EuIr2As2 [I4/mmm] by r2SCAN -> volume 19.6 Å^3/atom
tetragonal Ti-Ta-Os compound Ti₄Ta₃Os₇ [P4/mmm] by PBE -> ΔHf -0.52 eV/atom
hexagonal Y-Pd-Pb compound YPdPb [P-62m] by r2SCAN -> density 9.83 g/cm^3, formation energy with respect to competing phases -63 meV per atom, cohesion energy 4.49 eV/atom, DOS at the Fermi level 0.37 per eV per atom
ikaite (CaCO₃·6H₂O) by r2SCAN+D3 -> density 1.92 g/cm^3, formation energy with respect to competing phases -4 meV per atom; vs experiment: density 1.8 g/cm³ (ikaite)
rhombohedral CsBiCl₆ (cesium bismuth chloride) [R-3] by r2SCAN+rVV10 -> volume 29.7 Å^3/atom
cubic At₆Cs₂Te [Fm-3m] by r2SCAN -> volume 50.0 Å^3/atom
hexagonal CoO (cobalt oxide) [P6₃/mmc] by r2SCAN+U -> maximum altermagnetic spin splitting 0.86 eV, average altermagnetic spin splitting 0.080 eV, energy gain of the most stable altermagnetic configuration over the lowest non-altermagnetic one 25.4 meV per magnetic atom
Ba2SrY4O9 [R3] by r2SCAN -> volume 16.8 Å^3/atom
hexagonal CuSb (copper antimonide) [P6₃/mmc] by r2SCAN+rVV10 -> density 8.10 g/cm^3, formation energy with respect to competing phases 31 meV per atom, cohesion energy 3.43 eV/atom, DOS at the Fermi level 0.44 per eV per atom
hexagonal TiCrSi (titanium chromium silicide) [P-62m] by r2SCAN -> density 5.11 g/cm^3, cohesion energy 4.83 eV/atom, DOS at the Fermi level 0.32 per eV per atom
tetragonal KAlH₄ (potassium aluminum hydride) [I4₁/amd] by r2SCAN -> calculated E_gap 5.67 eV
cubic Nb-Tc compound NbTc(100) slab [Pm-3m] by r2SCAN -> γ_surf 3.09 J/m^2